First-principles data

r²SCAN gives In₂Si₂O₇ (P2₁/m) an average distance from the In site to its 7 nearest neighbors of 2.277 Å. GGA-PBEsol gives zinc-blende CdS (F-43m) (+3% uniaxial strain along [110]) a direction-averaged hole mass mh (harmonic mean) of 0.276 mₑ, a strain energy of 3.379 meV/atom and an applied uniaxial stress (σ > 0 for tension) of 1.470 GPa. In the lab, unstrained CdS (P63mc) shows a hole mass of 0.8 m_e (density-of-states). EAM (force field) gives W₁₃Ta₃ (Amm2) a minimum optical phonon frequency ω_min at the Γ point (imaginary modes negative) of 104.1 cm-1. r2SCAN+SOC predicts that RbPbCl3 (I4/mcm) has a volume of 34 A^3/atom. r2SCAN+SOC gives MnGdSi (P4/nmm) a total magnetic moment per atom of 3.2 μ_B/atom. In the lab, it shows a saturation moment per atom of 1.7 μB (PbFCl type, 77 K, magnetisation). r²SCAN gives PbCoGdSi₂ (Aem2) a total magnetic moment per atom of 1.4 μ_B/atom. GGA-PBEsol gives SnZn₂Au (P4/mmm) a mass density of 10.16 g/cc, an avg. NN distance rNN of 2.797 Å, a unit cell dimension a of 3.168 Å, a c lattice constant of 7.268 Å and an average distance from the Sn site to its 8 nearest neighbors of 3.089 Å. vdW-DF-cx predicts that Pt₃Se₄ (R-3m) has an electronic density of states near the Fermi level (within about 0.2 eV) of 0.345 states/eV per atom. r2SCAN+rVV10 gives VNiLa₂O₆ (R-3) (1.5 GPa) a largest atomic spin magnetic moment of 1.637 μB. r²SCAN predicts that ZrBaO₃ (I4/mcm) (under +2.25% shear between [100] and [001]) has a computed lowest direct bandgap of 3.647 eV. Experiment gives unstrained ZrBaO3 (cubic perovskite, Pm-3m) a smallest direct gap of 5.3 eV (Gamma-Gamma). r2SCAN+D3(BJ) gives C₄₂H₂₄N₁₆O₂ (P-1) a bulk modulus K of 15 GPa. AM05 predicts that SnZr₂C MAX phase has a computed VBM–CBM gap of 0.0 eV.